(110) olivine-type NaHoGeO₄ surface, top layer 2 O, then GeO₂, from the bulk band edges | HSE06 hybrid DFT (remark: 4f levels left out) | EA 2.18 eV
(001) orthorhombic Cs₂CoO₃ surface (space group Cmce), top layer CsO, then CsO and Co | r2SCAN+U | E_surf 0.23 J m⁻²